Within WC, the (0001) surface of Re [P63/mmc] (15.7 Å film) is found to have a workfunction of 5.2 eV. When Re (hcp, P63/mmc) is measured, the work function is 5.5 eV ((0001) face, highest reported value).

A (100) slab of ZnTeO4 [Pnma] (thickness t = 4.9 Å) was studied in DFT (PBE), where its workfunction equals 6.0 eV.

A freestanding sheet of ordered Sn0.5Ge0.5Se [Pmc21] (5L) was studied in DFT (LDA) (remark: doubtful), where its workfunction equals 5.1 eV.

Within DFT (PBE), a (11-20) slab of layered LiCoO2 [R-3m] (thickness t = 8.5 Å) is found to have a workfunction of 4.4 eV. Measurements on LiCoO2 (R-3m) find a work function of 4.36 eV (p-type).

A (001) slab of rutile WO2 [P42/mnm] (thickness t = 4.1 Å) was studied in DFT (PBEsol), where its workfunction equals 3.3 eV. Measurements on WO2 (P21/c) find a work function of 4.95 eV.

Within DFT (PBEsol), a (11-20) slab of ZrNbCN [R3m] (thickness t = 8.0 Å) is found to have a workfunction of 3.3 eV.

Within DFT (PBE), a (0001) slab of Ru3Ga [P63/mmc] (thickness t = 4.4 Å) is found to have a workfunction of 4.8 eV.

Within DFT (r2SCAN), a (110) slab of VMoNi4 [C2/m] (thickness t = 7.4 Å) is found to have a workfunction of 4.6 eV.

A (111) slab of L12 LiAl3 (thickness t = 4.6 Å) was studied in DFT (PBEsol), where its workfunction equals 3.9 eV.

Within DFT (PBE), a (100) slab of CoAl [Pmmn] (thickness t = 8.0 Å) is found to have a workfunction of 4.3 eV.

A (110) slab of NbC [F-43m] (thickness t = 3.4 Å) was studied in DFT (PBE), where its workfunction equals 4.2 eV. In experiments on NbC (Fm-3m), the work function is 4.02 eV (298 K).

A (11-20) slab of Ge2SiC [P3m1] (thickness t = 3.6 Å) was studied in DFT (PBEsol), where its workfunction equals 4.5 eV.

A (11-20) slab of ScP [P63/mmc] (thickness t = 9.2 Å) was studied in DFT (r2SCAN), where its workfunction equals 4.3 eV.

Within DFT (PBE), a (110) slab of fcc Li (thickness t = 6.1 Å) is found to have a workfunction of 2.4 eV. Measurements on Li (phase not stated) find a work function of 2.9 eV (polycrystal, not well substantiated, field emission).

A freestanding sheet of TiSn2Se6 [C2/m] (1-layer slab) was studied in DFT (r2SCAN), where its workfunction equals 5.8 eV.

Within DFT (LDA), a (010) slab of HfNbO4 [Pmmn] (thickness t = 3.6 Å) is found to have a workfunction of 3.8 eV.